Crystal & Space group & System & Functional & Result \\
\hline
Pt$_2$Pd$_4$GeSi$_2$ & Amm2, #38 & -0.8% strain applied along the [001] axis & PBE & maximum distance from Pt to its first-shell neighbors 3.238 Å; mean transverse strain ε$_{trans}$ 0.307 % \\
FePt2Mn & Pmmm & -1% uniaxial strain along [010] & PBEsol & maximum distance from Pt to its first-shell neighbors 2.759 Å; mean transverse strain ε$_{trans}$ 0.376 % \\
Fe$_9$Pt$_2$Ge & Cmmm, #65 & -0.5% strain applied along the [100] axis & PBE & maximum distance from Pt to its first-shell neighbors 2.656 Å; mean transverse strain ε$_{trans}$ 0.189 % \\
Mn$_2$FePtZn$_4$ & Pmmm, #47 & +2% strain applied along the [100] axis & PBEsol & maximum distance from Pt to its first-shell neighbors 2.758 Å; mean transverse strain ε$_{trans}$ -0.732 % \\
Pt$_3$Zn$_3$AlSn & Amm2, #38 & P = 3 GPa & PBE & maximum distance from Pt to its first-shell neighbors 3.045 Å; relative volume change -2.161 % \\
IrPt$_7$Si$_8$ & Pm, #6 & under biaxial strain of -1.5% in the (100) plane & r2SCAN & maximum distance from Pt to its first-shell neighbors 2.907 Å; perpendicular strain ε$_⊥$ along the (100) normal 1.394 % \\
Ir$_7$Pt & Cmmm, #65 & under biaxial strain of -2.4% in the (010) plane & r2SCAN & maximum distance from Pt to its first-shell neighbors 2.734 Å; perpendicular strain ε$_⊥$ along the (010) normal 2.097 % \\
ordered PtTe$_{0.5}$Se$_{1.5}$ & P2/m, #10 & under biaxial strain of +2% in the (001) plane & r2SCAN+D3(BJ) & maximum distance from Pt to its first-shell neighbors 2.663 Å; perpendicular strain ε$_⊥$ along the (001) normal -3.826 % \\
FePt$_3$Ni$_2$ & P2/m, #10 & under biaxial strain of +0.8% in the (001) plane & PBEsol & maximum distance from Pt to its first-shell neighbors 2.699 Å; perpendicular strain ε$_⊥$ along the (001) normal -0.583 % \\
Ti$_3$PtSi$_4$ & Pm, #6 & under biaxial strain of +1.5% in the (001) plane & PBEsol & maximum distance from Pt to its first-shell neighbors 2.697 Å; perpendicular strain ε$_⊥$ along the (001) normal -2.098 % \\
MnCoPtNi & Pmmm, #47 & under biaxial strain of -1.5% in the (001) plane & PBEsol & maximum distance from Pt to its first-shell neighbors 2.573 Å; perpendicular strain ε$_⊥$ along the (001) normal 1.441 % \\
FePtNi$_6$ & Pmm2, #25 & under biaxial strain of -1.5% in the (001) plane & PBE & maximum distance from Pt to its first-shell neighbors 2.582 Å; perpendicular strain ε$_⊥$ along the (001) normal 1.473 % \\
PtPdTe$_4$ & P2/m, #10 & under biaxial strain of -1% in the (001) plane & PBEsol & maximum distance from Pt to its first-shell neighbors 2.689 Å; perpendicular strain ε$_⊥$ along the (001) normal 0.771 % \\
PtNi$_3$Si$_4$ & Pm, #6 & under biaxial strain of -0.75% in the (001) plane & r2SCAN & maximum distance from Pt to its first-shell neighbors 2.788 Å; perpendicular strain ε$_⊥$ along the (001) normal 0.695 % \\
ordered PtGe$_{0.5}$Si$_{0.5}$ & Pmc2$_1$, #26 & under biaxial strain of -2% in the (001) plane & PBE & maximum distance from Pt to its first-shell neighbors 3.049 Å; perpendicular strain ε$_⊥$ along the (001) normal 2.395 % \\
MnPdPtNi & Pmmm, #47 & P = 8 GPa & PBE & maximum distance from Pt to its first-shell neighbors 2.701 Å; relative volume change -4.022 % \\